- the reaction cyclo[CH2CHCHCHCHCH]* → C6H6* + H* on Ru(10-15): rev-vdW-DF2 C-H distance in the transition state (breaking bond) 1.42 Å, magnitude of the transition state's imaginary frequency (rigid slab) 601 cm-1, net Bader charge on the adsorbate in the transition state -0.33 e, zero-point correction to the forward barrier -0.14 eV
- reaction Rh(C2H4)2(Cp)* → Rh(cyclo[CCHCHCHCH])(C2H4)2* + H* on Rh(111) precovered with 3.8 NH per nm², 1.57 nm² cell: rev-vdW-DF2 C-H distance in the transition state (breaking bond) 1.52 Å, magnitude of the transition state's imaginary frequency (rigid slab) 671 cm-1, net Bader charge on the adsorbate in the transition state -0.05 e, zero-point correction to the forward barrier -0.10 eV
- the reaction CH3N(C)CH2CN(CH3)CH3* + O* → CH3N(C)CH2CN(CH2)CH3* + OH* on Ni(111): rev-vdW-DF2 C-H distance in the transition state (breaking bond) 1.47 Å, H-O distance in the transition state (forming bond) 1.19 Å, magnitude of the transition state's imaginary frequency (rigid slab) 1303 cm-1, net Bader charge on the adsorbate in the transition state -1.05 e, zero-point correction to the forward barrier -0.17 eV
- CH₂CH₂CCCHCHC* + O* → CHCH₂CCCHCHC* + OH* on Ir(211): rev-vdW-DF2 C-H distance in the transition state (breaking bond) 1.44 Å, H-O distance in the transition state (forming bond) 1.25 Å, magnitude of the transition state's imaginary frequency (rigid slab) 1672 cm-1, net Bader charge on the adsorbate in the transition state -1.32 e, zero-point correction to the forward barrier -0.17 eV
- reaction EtCpH* → (EtCp)* + H* on Ni/Si-terminated NiSi(111), EtCpH: 1-ethylcyclopentadiene: rev-vdW-DF2 C-H distance in the transition state (breaking bond) 1.52 Å, magnitude of the transition state's imaginary frequency (rigid slab) 536 cm-1, net Bader charge on the adsorbate in the transition state -1.54 e, zero-point correction to the forward barrier -0.18 eV
- the reaction CH3CH2CH2* → CH3CH2CH* + H* on Si-terminated C49-TiSi2(021) (axes a < c < b): rev-vdW-DF2 C-H distance in the transition state (breaking bond) 1.84 Å, magnitude of the transition state's imaginary frequency (rigid slab) 295 cm-1, net Bader charge on the adsorbate in the transition state -1.31 e, zero-point correction to the forward barrier -0.16 eV
- *W(CH₃)₂ → *W(CH₂)(CH₃) + *H on t-WSi₂(112) (tetragonal phase, Si-terminated): rev-vdW-DF2 (remark: the barrier may be too low, as DFT didn't follow the whole path) C-H distance in the transition state (breaking bond) 1.80 Å, magnitude of the transition state's imaginary frequency (rigid slab) 664 cm-1, net Bader charge on the adsorbate in the transition state -1.33 e, zero-point correction to the forward barrier -0.11 eV
- elementary step CH₂CC* + * → CHCC* + H* on Al₃Ta(110) with Al termination: rev-vdW-DF2 C-H distance in the transition state (breaking bond) 1.66 Å, magnitude of the transition state's imaginary frequency (rigid slab) 1071 cm-1, net Bader charge on the adsorbate in the transition state -3.04 e, zero-point correction to the forward barrier -0.15 eV
- bond scission of adsorbed CH₃N(CH₂)CH₃ that gives CH₃N(CH)CH₃* and H* on copper (111): rev-vdW-DF2 C-H distance in the transition state (breaking bond) 1.53 Å, magnitude of the transition state's imaginary frequency (rigid slab) 715 cm-1, net Bader charge on the adsorbate in the transition state -0.13 e, zero-point correction to the forward barrier -0.18 eV
- step from cyclo[C(CH₂)CHCHCHCHCH]* and O* (initial state) to cyclo[C(CH)CHCHCHCHCH]* and OH* (final state) on the Mo(110) facet: rev-vdW-DF2 C-H distance in the transition state (breaking bond) 1.56 Å, H-O distance in the transition state (forming bond) 1.24 Å, magnitude of the transition state's imaginary frequency (rigid slab) 1472 cm-1, net Bader charge on the adsorbate in the transition state -2.31 e, zero-point correction to the forward barrier -0.14 eV
- CH₃CH(CH₂)NCHCNC(ads) → CH₃C(CH₂)NCHCNC(ads) + H(ads) on Ni-terminated δ-Ni₂Si(100) (axes b < a < c): rev-vdW-DF2 C-H distance in the transition state (breaking bond) 1.36 Å, magnitude of the transition state's imaginary frequency (rigid slab) 263 cm-1, net Bader charge on the adsorbate in the transition state -0.94 e, zero-point correction to the forward barrier -0.14 eV
- reaction Cu(dmap)* → Cu(CH3N(CH3)CH2CH(CH2)O)* + H* on Al-terminated θ-CuAl2(001), dmap: 1-dimethylamino-2-propoxide: rev-vdW-DF2 C-H distance in the transition state (breaking bond) 1.58 Å, magnitude of the transition state's imaginary frequency (rigid slab) 1231 cm-1, net Bader charge on the adsorbate in the transition state -2.18 e, zero-point correction to the forward barrier -0.22 eV
- the reaction Co(tmeda)* → Co(CH3N(CH3)CH2CHN(CH3)CH3)* + H* on Co(0001), tmeda: tetramethylethylenediamine: rev-vdW-DF2 (remark: the barrier may be too low, as DFT didn't follow the whole path) C-H distance in the transition state (breaking bond) 1.64 Å, magnitude of the transition state's imaginary frequency (rigid slab) 948 cm-1, net Bader charge on the adsorbate in the transition state 0.29 e, zero-point correction to the forward barrier -0.19 eV
- the reaction CH2CH* → C2H2* + H* on Ru/Si-terminated CsCl-type RuSi(110): rev-vdW-DF2 C-H distance in the transition state (breaking bond) 1.63 Å, magnitude of the transition state's imaginary frequency (rigid slab) 626 cm-1, net Bader charge on the adsorbate in the transition state -0.98 e, zero-point correction to the forward barrier -0.11 eV
- the reaction CH* → C* + H* on Co/Si-terminated CoSi2(110): rev-vdW-DF2 C-H distance in the transition state (breaking bond) 1.75 Å, magnitude of the transition state's imaginary frequency (rigid slab) 878 cm-1, net Bader charge on the adsorbate in the transition state -1.86 e, zero-point correction to the forward barrier -0.15 eV
- elementary step CH₃CCH* + * → CH₃CC* + H* on Al₃Ti(110) with Al termination: rev-vdW-DF2 C-H distance in the transition state (breaking bond) 1.70 Å, magnitude of the transition state's imaginary frequency (rigid slab) 797 cm-1, net Bader charge on the adsorbate in the transition state -2.37 e, zero-point correction to the forward barrier -0.18 eV